SrGeIrO5 (C2/c); DFT-HSE06; calculated bandgap 0.00 eV
AlRh4MgSc2 (P4/mmm); DFT-r2SCAN (remark: metallic, and in good metals electrons carry most of the heat); Pugh's ratio B/G 2.06; longitudinal wave velocity 5.87 km s⁻¹; vt 3.19 km s⁻¹; average acoustic velocity 3.56 km s⁻¹; Debye temperature θD 427 K; lower limit of lattice thermal conductivity 1.1 W/(m K)
Ta2RuTe4 (P-1), 99Ru Mössbauer spectrum; r²SCAN+rVV10; Ru Mössbauer shift δ (w.r.t. Ru metal) -0.45 mm/s; Ru quadrupole coupling constant -0.13 mm/s; EFG tensor eigenvalue Vzz for Ru -1.62 ×10²¹ V/m²; asymmetry parameter of the electric field gradient at Ru 0.96
LuAM (Al2Lu4O9); DFT-HSE06; calculated smallest valence-to-conduction band separation at the same k-point 5.79 eV; calculated electronic band gap Eg with SOC included 5.55 eV
PuPtMnO6 (C2/c); r²SCAN+U; saturation magnetization 0.77 T
Fe4PaP12 (Im-3); DFT-HSE06; largest sphere-integrated Pa moment magnitude 0.88 Bohr magnetons
TlK3Br6 (P21/c); r²SCAN+rVV10; effective mass of electrons along the crystallographic b axis 1.5 m_e; electron mass 15° off the c-axis 1.5 m_e; electron eff. mass (15° off the (100) normal) 2.0 m_e
TaLiTeO6 (R3); DFT-r2SCAN; Te–O nearest-neighbor distance 1.90 Å; Ta–O nearest-neighbor distance 1.93 Å; Li–O nearest-neighbor distance 1.99 Å
CaFe2O4-type Ti2NaO4; r²SCAN+U; imaginary part of the interband dielectric function at 0.5 eV 0.14; imaginary part of the interband dielectric function at 0.75 eV 0.64; imaginary part of the interband dielectric function at 1 eV 1.1; imaginary part of the interband dielectric function at 1.25 eV 1.1; imaginary part of the interband dielectric function at 1.5 eV 1.1; imaginary part of the interband dielectric function at 2 eV 0.64
PtLa3Te2 (I4/mmm); r²SCAN+rVV10; intraband plasma frequency 2.39 eV; root-mean-square Fermi velocity 2.65 ×10⁵ m/s; figure of merit ρ0λ 27.6 ×10⁻¹⁶ Ω m²; plasma frequency along the direction where it is lowest 1.38 eV; highest plasma frequency ωp in any direction 2.76 eV; ρλ along the most favorable axis 21.5 ×10⁻¹⁶ Ω m²
RbMnRuCl6 (P312); r²SCAN+U+rVV10 shifted to the HSE06 gap; ordinary index no at 589 nm (E ⊥ c) 1.98; refractive index at 589 nm for light polarized along c 1.82
Sn5MgCa2 (Pbam); DFT-r2SCAN; unscreened Drude plasma energy 4.60 eV; lowest principal unscreened plasma frequency 4.40 eV; lowest-energy plasmon 13.06 eV; localized surface plasmon resonance quality factor −ε1/ε2 at 633 nm 1.4; αs (opaque sample) 20 %; VLT (10 nm film) 21 %
ZrTi2NiPd3As4 (Pm); DFT-r2SCAN; intraband plasma frequency 0.87 eV; root-mean-square Fermi velocity 1.62 ×10⁵ m/s; figure of merit ρ0λ 114 ×10⁻¹⁶ Ω m²; plasma frequency along the direction where it is lowest 0.59 eV; highest plasma frequency ωp in any direction 1.09 eV; ρλ along the most favorable axis 69.3 ×10⁻¹⁶ Ω m²
Ag4Sc (I4/m); DFT-r2SCAN; imaginary part of the interband dielectric function at 3 eV 13; imaginary part of the interband dielectric function at 5 eV 5.6
AlGaY2C (P4/mmm); DFT-r2SCAN; imaginary part of the interband dielectric function at 0.5 eV 9.6; imaginary part of the interband dielectric function at 0.75 eV 21; imaginary part of the interband dielectric function at 1 eV 25; imaginary part of the interband dielectric function at 1.25 eV 32; imaginary part of the interband dielectric function at 1.5 eV 32; imaginary part of the interband dielectric function at 2 eV 25
GaCuNi2 (Fm-3m); DFT-r2SCAN; intraband plasma frequency 6.25 eV; root-mean-square Fermi velocity 5.32 ×10⁵ m/s; figure of merit ρ0λ 7.18 ×10⁻¹⁶ Ω m²